Simulation summary

Rb4AuI3 (space group Cmmm) / r2SCANh / net magnetic moment 0.00 μB/atom
copper selenophosphate (Cu3PSe4) (space group Pmn2_1) / HSE06 hybrid DFT / net magnetic moment 0.00 μB/atom